According to r²SCAN, orthorhombic Mn3N [#38] has a mean atomic volume of 12.0 A^3/atom.
According to r2SCAN+rVV10 with HSE06 band edges, a N-for-O substitution in alpha-O2Pt [#186] (Wyckoff position 2b (1/3, 2/3, 0.39), in equilibrium with the host's decomposition products) has a formation energy with the Fermi level at midgap of 3.04 eV.
According to r2SCAN with HSE06 band edges, a Zr-for-Sc substitution in O4Sc2Zn spinel (in the growth limit that most favours this defect) (remark: further charges may be stable) has a formation energy with the Fermi level at midgap of -0.49 eV.
At the r2SCAN+rVV10 with HSE06 band edges level, an interstitial H atom in orthorhombic As2GeK2 [#72] (in the growth limit that most favours this defect) shows a formation energy with the Fermi level at midgap of 1.42 eV.
According to r²SCAN, the (10-11) surface of Pt3In2 [P63/mmc] (ending in PtIn over Pt3In2) has a vacuum work function of 4.63 eV.
According to HSE, V on Zn's site in ZnBeSe2 [I-42d] has an E(+1/0) - E_VBM of 1.24 eV, an E_CBM - E(+1/0) of 2.37 eV, an E(0/-1) - E_VBM of 3.20 eV and an E_CBM - E(0/-1) of 0.41 eV.
At the r2SCAN+rVV10 on a learned potential's paths level, migration of the Ga vacancy in zinc-blende GaSb (ion charge: 3, path: the easiest) shows a migration energy ΔEm of 1.50 eV.
According to r²SCAN, the (110) surface of La2MgCu2 [P4/mbm] (ending in La over 2 Mg) has a vacuum work function of 3.02 eV.
At the r²SCAN level, body-centered tetragonal NbO2(100) [#88] (outermost layer O, subsurface O and Nb) shows a vacuum work function of 3.79 eV.
At the r²SCAN level, the (110) surface of Cu2HgSnSe2S2 [C2] (ending in half a plane of Hg over Se and, on the other side, ending in half a plane of Hg over S) shows an average surface energy of 0.40 J/m² and a half the trace of the mean surface stress tensor (tensile positive) of -0.1 N/m.
At the r2SCAN with HSE06 band edges level, a vanadium interstitial in orthorhombic O4ScV [#63] shows a zero-phonon energy for electron capture at a centre of charge +3 of 2.32 eV, a relaxation energy E_rel (electron capture, initial charge +3) of 1.18 eV, a mean phonon energy Eph for capture of an electron by the +3 charge state of 39 meV, a configuration-coordinate crossing-point barrier for electron capture by the +3 charge state of 0.27 eV, a PL peak position for radiative electron capture by the +3 charge state of 1.13 eV and a luminescence band width at 300 K for capture of an electron by the defect with charge +3 of 0.63 eV.
At the r2SCAN+rVV10 with HSE06 band edges level, Se on As's site in As2Se3 [Pnma] (site 4c at 0.37 0.25 0.96, in the growth that favours it most) (remark: The perfect crystal gains by a distortion that a defect or a carrier set off in another calculation, so it is probably unstable at 0 K, and these numbers are for the undistorted form) shows a formation energy with the Fermi level at midgap of 0.96 eV.
According to r2SCAN with HSE06 band edges, a N-for-O substitution in triclinic BiO11Sr2V3 [#2] (Wyckoff 2i, x = 0.47, y = 0.66, z = 0.41, growth conditions giving the defect its lowest formation energy) has an E_f(q = +3, EF = E_VBM) of -1.15 eV, an E_f(q = +2, EF = E_VBM) of -0.27 eV, an E_f(q = +1, EF = E_VBM) of 1.24 eV, an E_f(q = 0, EF = E_VBM) of 3.56 eV and an E_f(q = -1, EF = E_VBM) of 4.78 eV.
At the PBE0 level, the Hf-W pair (Hf_In–W_In) in monoclinic GaInO4Zn [#10] (ordered arrangement of the alloy atoms) (remark: Hf_In–W_In(+4) may not be converged) shows an E(+4/+3) - E_VBM of 2.25 eV.
According to DD-RSH-CAM, Ta on the Li site in rhombohedral Li7O6Ta [#146] (site 3a: 0 0 0) has an E(-1/-2) - E_VBM of 7.42 eV and an E_CBM - E(-1/-2) of 0.76 eV.
According to r²SCAN, orthorhombic ordered Sc0.5Al0.5N(010) [#26] (outermost layer ScN, subsurface Al, from the bulk band edges) has an E_vac − E_VBM of 3.87 eV.
According to r²SCAN, hexagonal CuS7SnY3(10-10) [#173] (outermost layer S, subsurface S and Y, from the bulk band edges) has an EA of 3.89 eV.
According to r2SCAN+rVV10 with HSE06 band edges, a Fe-for-Zn substitution in rhombohedral AsInTeZn [#160] (remark: further charges may be stable) has an E(+1/0) - E_VBM of 0.28 eV and an E_CBM - E(+1/0) of 0.74 eV.
According to r2SCAN with HSE06 band edges, Ga on the Nb site in monoclinic GaNbO4 [#12] has a luminescence band width at 300 K for capture of an electron by the defect with charge -1 of 0.69 eV.
At the r2SCAN+rVV10 with HSE06 band edges level, the H vacancy in triclinic C7H10Al3FNO12P3 [#2] (2i site, fractional coordinates 0.07, 0.42, 0.41, in equilibrium with the competing phases the host would decompose into) shows a formation energy with the Fermi level at midgap of 2.45 eV.
According to r2SCAN+rVV10, tetragonal Ba4OP2(001) [#139] (outermost layer Ba, subsurface P) has an outward relaxation of surface Ba atoms relative to the slab center of 0.03 Å.
At the r2SCAN+rVV10 level, orthorhombic Ba6BiSe4(001) [#63] (outermost layer a half layer of BaBi, subsurface Ba) shows a vacuum work function of 2.66 eV.
According to r²SCAN, tetragonal ErFe2Si2(103) [#139] (outermost layer Fe, subsurface Si) has an outward relaxation of surface Fe atoms relative to the slab center of -0.37 Å.
At the r²SCAN level, orthorhombic AgCa2Pd2(101) [#71] (outermost layer Ca, subsurface 2 Pd) shows a vacuum work function of 2.49 eV.